Computed values

## MnPd4Al5(110) (P4/mmm, No. 123), film thickness 4.3 Å
PBEsol results
remark: doubtful
N(E) within ~0.2 eV of EF: 0.535 states/eV per atom
near-EF spin polarization: 2.55 %

## KBaTa2O6 (Fm-3m, No. 225), neutral missing Ta atom, supercell size: 30 atoms
r2SCAN results
mean radial shift ⟨Δr⟩ of the defect's first neighbours (negative if inward): 0.124 Å
largest atomic shift in the host crystal: 0.188 Å

## ordered PbS0.25Se0.75(100) (P2_1/m, No. 11), film thickness 8.6 Å
r2SCAN+rVV10 results
theoretical direct gap Eg,dir: 1.509 eV

## ordered In0.25Ga0.5Al0.25P (Pmm2, No. 25), neutral Ga on the Al site, 32-site supercell, all Δμ = 0 relative to the elemental phases
HSE06 results
remark: doubtful: it includes the strain energy of another functional's geometry
defect formation energy: 0.46 eV

## MoPAs (C2/m), (110) surface, 11.8 Å film
r2SCAN results
mean distance to the closest neighbouring atom: 2.418 Å
slab thickness between the outermost nuclei: 11.26 Å
minimum interatomic distance: 2.254 Å

## MgZrGe2O7 (C2, No. 5)
PBEsol results
theoretical maximum gap around the Fermi energy: 4.058 eV
theoretical gap between the highest occupied and lowest unoccupied levels: 4.058 eV

## MoRuCoAl9 (P1, No. 1), neutral Mo on the Al site (site 3 of 5), supercell size: 36 atoms
r2SCAN results
N(E) within ~0.4 eV of EF: 0.307 states/eV per atom
near-EF spin polarization: -16.85 %
total spin magnetic moment of the cell: 3.678 μ_B
largest local magnetic moment (spin contribution): 1.320 μ_B

## Eu2ZnCu3Ga4 (Cm, No. 8)
r2SCAN results
N(E) within ~0.4 eV of EF: 1.452 states/eV per atom
near-EF spin polarization: 69.10 %
largest local magnetic moment (spin contribution): 6.801 μ_B
mixing energy relative to EuCu2Ga2 and EuZn2Ga2 in the P4/nmm structure: -1.661 meV/atom

## CaNi3O4 (Pm-3n, No. 223), neutral missing Ni atom, supercell size: 32 atoms
HISS results
total spin magnetic moment of the cell: 2 μ_B
largest local magnetic moment (spin contribution): 1.042 μ_B

## Ti4CuAl3 (P4/mmm, No. 123), Ge at the Al position (site 2 of 2), 1 out of 12
PBEsol results
N(E) within ~0.4 eV of EF: 0.882 states/eV per atom

## MgLa3Pt2AuIn2(010) (Amm2, No. 38), film thickness 13.2 Å
r2SCAN results
theoretical band gap Eg: 0.00 eV

## Ru3IrNiAl5 (P4mm)
r2SCAN results
unit cell dimension a: 2.978 Å
lattice parameter c: 14.66 Å

## HfCo6Si6 (P6/mmm), (10-11) surface, 11.0 Å film
PBEsol results
γ_surf: 2.33 J/m²

## Zr6GaAl (P-6m2), neutral Zr vacancy (site 2 of 2), 24-atom cell
LDA results
N(E) within ~0.4 eV of EF: 0.996 states/eV per atom

## Ge5Si2C (Pm), neutral Ge-on-C antisite, 32-atom cell, from the pure elements
HSE06 results
remark: doubtful: it includes the strain energy of another functional's geometry
defect formation energy: -2.57 eV

## Sc4AgZn5 (P4/mmm)
MACE-MPA-0 (machine-learned potential) results
heat of formation: -0.31 eV atom⁻¹

## ordered Zr0.5Ti0.5VN2 (R-3m, No. 166), P at the N position (next to 3 Ti and 3 Zr), dopant: P, 4.17%
PBEsol results
remark: doubtful: the cells may differ in a second way, such as a distortion that only some of them made, so their differences needn't come from the stated change
N(E) within ~0.4 eV of EF: 0.566 states/eV per atom

## wolframite-type ZnWO4, Ge at the W position, 1 out of 4
r2SCAN+rVV10 results
substitutional energy: 6.53 eV

## Ta3Ir5 (Cmmm, No. 65), neutral missing Ta atom (next to 10 Ir and 2 Ta), supercell size: 32 atoms, chemical potential limit: Ir-rich
PBEsol results
defect formation energy: 1.58 eV

## HfTa5Ag2 (P-4m2, No. 115)
PET-OMAD-S (machine-learned potential) results
polycrystalline transverse sound velocity: 1.915 km/s
elastic-constant Debye temperature TD: 245.8 K

## Co3Pt3Ni (R3m)
PBEsol results
mean atomic volume: 12.8 Å3/atom

## K2PtBr4 (P4/mmm), Te substituting for Br, 1 in 16
r2SCANh results
theoretical maximum gap around the Fermi energy: 1.175 eV
theoretical gap between the highest occupied and lowest unoccupied levels: 1.175 eV
total spin magnetic moment of the cell: 1 μ_B

## Cu2ZnAl2 (Pmmn)
SevenNet-l3i5 (machine-learned potential) results
remark: without LO-TO splitting
highest phonon wavenumber at q = 0 (without LO–TO splitting): 320 cm-1

## Ca3Pt7Cu2 (C2/m), neutral Ca vacancy (16-fold site), 36-atom cell, from the pure elements
PBEsol results
defect formation energy: 3.38 eV

## Ni5Ag3 (Cmmm, No. 65)
PBEsol results
heat of formation: 0.26 eV atom⁻¹

## InGa5As4Sb2 (Pmm2), Zn substituting for Ga (site 3 of 5), 1 in 10
r2SCAN results
unit cell dimension a: 4.149 Å
cell parameter along the b axis: 4.123 Å
lattice parameter c: 17.91 Å
mean distance between the dopant and its 4 nearest neighbours: 2.537 Å
ΔV_atom/V_atom: -0.485 %

## RhCoAl2 (Fm-3m, No. 225)
PBEsol results
N(E) within ~0.4 eV of EF: 0.407 states/eV per atom

## Sc2In3AlN6 (Cm, No. 8)
r2SCAN results
unit cell dimension a: 16.61 Å
cell parameter along the b axis: 3.197 Å
lattice parameter c: 5.544 Å

## SrTa2Nb2O6 (P4/mmm), neutral O vacancy (3-fold site), 33-atom cell
PBEsol results
N(E) within ~0.4 eV of EF: 0.279 states/eV per atom

## ScRh4Ga3 (R-3m, No. 166), neutral missing Ga atom (14-fold site), 32-site supercell, all Δμ = 0 relative to the elemental phases
r2SCAN+SOC results
remark: doubtful: it includes the strain energy of another functional's geometry
defect formation energy: 2.12 eV

## MnPt2Se6, neutral missing Se atom (next to 1 Mn and 2 Pt) in a sheet, 27-site supercell, all Δμ = 0 relative to the elemental phases
r2SCAN+rVV10 results
remark: doubtful: it includes the strain energy of another functional's geometry
defect formation energy: 1.84 eV

## SrLa2 (I4/mmm), (110) surface, 7.9 Å film
r2SCAN+SOC results
N(E) within ~0.2 eV of EF: 1.460 states/eV per atom